Computed values

DFT (LDA) predicts that the BaCuAs(001) surface in P213, cubic (9.9-Å-thick slab) (remark: doubtful: it includes the strain energy of another functional's geometry) has a surface energy γ of 0.76 J m⁻².
rVV10 predicts that the V5Ru2(100) surface in C2/m, monoclinic (9.3-Å-thick slab) (remark: doubtful: it includes the strain energy of another functional's geometry) has a surface energy γ of 3.33 J m⁻².
SOGGA gives the YSc2S3(11-20) surface in P-3m1, trigonal (3.7-Å-thick slab) (remark: doubtful: it includes the strain energy of another functional's geometry) a surface energy γ of 1.20 J m⁻².
r²SCAN+SOC gives the PtCuGa4(101) surface in P4/mmm, tetragonal (13.5-Å-thick slab) (remark: doubtful: it includes the strain energy of another functional's geometry) a surface energy γ of 1.02 J m⁻².
SevenNet-0 (machine-learned potential) gives the Fe3CoNi(110) surface in P4mm, tetragonal (5.2-Å-thick slab) a surface energy γ of 2.05 J m⁻².
DFT (r2SCAN) gives the FePt3Ga(100) surface in C2/c, monoclinic (6.5-Å-thick slab) a surface energy γ of 1.53 J m⁻².
vdW-DF3-opt2 gives the Sr2Cu(010) surface in C2/m, monoclinic (8.6-Å-thick slab) (remark: doubtful: it includes the strain energy of another functional's geometry) a surface energy γ of 0.60 J m⁻².
hybrid DFT (HSE06) gives the MnHfSb2(10-10) surface in P-3m1, trigonal (6.9-Å-thick slab) (remark: doubtful: it includes the strain energy of another functional's geometry) a surface energy γ of 0.85 J m⁻².